Computed values

compound	symmetry	case	functional	remark	principal ⁶⁹Ga hyperfine value (smallest in size) [MHz]	principal ⁶⁹Ga hyperfine value (middle in size) [MHz]	principal ⁶⁹Ga hyperfine value (largest in size) [MHz]
wurtzite GaN	P6_3mc, No. 186	O–vacancy defect pair (O_{N}–V_{N}), charge +1, spin 1/2, about Cs symmetry, nucleus: Ga with 3 N at 1.94 to 1.98 Å, 2.91 Å from the atom with the most spin	HSE06	the isotropic part lacks core polarization	22.7	29.0	66.0
β-Ga2O3	C2/m	In on Ga's site next to a vacancy of Ga, charge -2, spin 1/2, on the Ga site with 4 O at a mean 1.84 Å and the Ga site with 6 O at a mean 2.00 Å, about Cs symmetry, nucleus: Ga with 4 O at 1.83 to 1.87 Å, 3.23 Å from the atom with the most spin, mean of 2 alike	HSE06	the isotropic part lacks core polarization	-2.33	-3.46	-3.70